Simulation summary

H on NiSi2(111), Si-terminated and precovered with 7.8 H adatoms/nm², slab cell with a surface area of 1.15 nm²
functional: rev-vdW-DF2
shortest bond from adsorbate H to surface Ni: 1.53 Å
shortest bond from adsorbate H to surface Si: 1.89 Å